Calculated properties

Q: What does r²SCAN+rVV10 give for W3Te2Se4(010) (Cm)?
A: The surface energy is 1.23 J/m².

Task: estimate the r²SCAN+rVV10 result for In3AsSe3(100) (Pmm2).
Answer: surface energy 0.55 J/m²

Q: What does r2SCAN give for BaBAsO5(01-12) (P3121)?
A: The surface energy is 0.70 J/m².

Task: estimate the r2SCAN result for AlInBeSiP4(001) (I-4).
Answer: surface energy 1.09 J/m²

Q: What does PBEsol give for Al6Be2Ru3Sc(20-21) (P6/mmm)?
A: The surface energy is 1.82 J/m².

Q: What does r²SCAN+U+rVV10 give for GeWO5(001) (P4/n)?
A: The surface energy is 0.52 J/m².

Q: What does r2SCAN give for Nb38TaO40(110) (P4)?
A: The surface energy is 1.67 J/m².

Q: What does r2SCAN give for Heusler SnMnRh2(221) (Fm-3m)?
A: The surface energy is 1.78 J/m².

Task: estimate the r²SCAN+rVV10 result for Cd5Mg2Sb2Te4(110) (C2/c) (remark: perhaps lowered by a distortion).
Answer: surface energy 0.46 J/m²

Q: What does r2SCAN give for Ni2Ti2Hf(001) (C2/m) (NM calculation)?
A: The surface energy is 1.93 J/m².

Q: What does r2SCAN give for Ce2LiKO5(112) (I4/mcm)?
A: The surface energy is 0.76 J/m².

Q: What does r²SCAN+rVV10 give for Na3SeS2(11-21) (P-62m)?
A: The surface energy is 0.47 J/m².

Task: estimate the r2SCAN result for Ca4SiTe2(101) (Pnma).
Answer: surface energy 0.43 J/m²

Q: What does r2SCAN give for W2TiB4(113) (P42/mmc)?
A: The surface energy is 2.77 J/m².

Task: estimate the r2SCAN result for Bi2CaO6(10-12) (P-31m).
Answer: surface energy 0.94 J/m²

Task: estimate the r²SCAN+rVV10 result for AuHgTeI(001) (Pmma).
Answer: surface energy 0.29 J/m²